First-principles data

crystal & system & theory & remark & E(pre-reaction complex) − E(empty glass) − E(free molecule) [eV] \\
\hline
p-OSG (SiCOH) with 2 CH3 per 3 Si (cell composition Si$_{27}$C$_{18}$O$_{45}$H$_{54}$) & reaction Si-O + NH3 → Si-NH2 + H-O of one molecule with one Si-O bond, one representative site, d(Si–O) = 1.62 Å, ∠Si–O–Si = 152°, attacked Si bound to 3 O + 1 C, leaving O to 2 Si & rev-vdW-DF2 on r2SCAN+rVV10 geometries & not checked against measurements; the glass is a bond-switching model & -0.36 \\
hydrogenated a-SiCN containing 39 atom % H (Si$_{36}$N$_{22}$C$_{28}$H$_{54}$ supercell) & reaction Si-H + H2 → Si-H + H2 of one molecule with one Si-H bond, single typical site, bond length 1.48 Å, target Si coordination: 1 H, 1 N, 2 C, leaving H coordination: 1 Si & r2SCAN+rVV10 & not checked against measurements; the glass is a bond-switching model & -0.13 \\
amorphous SiO2 & reaction Si-O + CH3OH → Si-OCH3 + H-O of one molecule with one Si-O bond, at one 1.61 Å bond picked as typical, with the attacked Si bonded to 4 O, and the leaving O to 2 Si at an angle of 158° to the bond & rev-vdW-DF2 on r2SCAN+rVV10 geometries & not checked against measurements; a learned potential made the glass & -0.18 \\
hydrogenated amorphous silicon carbide (SiC:H) with 42% H (modelled as Si40C44H60) & reaction Si-H + H2O → Si-OH + H2 of one molecule with one Si-H bond, at one 1.48 Å bond picked as typical, with the attacked Si bonded to H at 1.48, C at 1.87, C at 1.89 and C at 1.90 Å, and the leaving H to 1 Si & r2SCAN+rVV10 & not checked against measurements; the glass is a bond-switching model & -0.35 \\